[HSE06 with spin-orbit coupling] AgHg2Te2I (Cmc21): CBM Rashba splitting coefficient calculated with HSE06 = 0.22 eV Å, uniaxial spin fraction at the CB edge (HSE06) = 62 %, overall weight of one spin axis in the CB-edge spin texture with the HSE06 hybrid functional = 61 %, valley splitting Δ_v of the valence band edge at the HSE06 level = 0.000 meV, difference between the minimum direct gap and the fundamental gap (HSE06+SOC) = 0.00 eV
[HSE06 with spin-orbit coupling] orthorhombic SnBiAgS3 (Pmn21, orthorhombic): CBM Rashba splitting coefficient calculated with HSE06 = 1.36 eV Å, uniaxial spin fraction at the CB edge (HSE06) = 64 %, overall weight of one spin axis in the CB-edge spin texture with the HSE06 hybrid functional = 64 %, valley splitting Δ_v of the valence band edge at the HSE06 level = 0.000 meV, difference between the minimum direct gap and the fundamental gap (HSE06+SOC) = 0.03 eV